Simulation summary

AgCu5 in P-6m2, No. 187 by PET-OMAD-S (machine-learned potential) → wavenumber of the lowest-lying optical phonon at the Brillouin zone centre (negative if imaginary) 48.40 cm⁻¹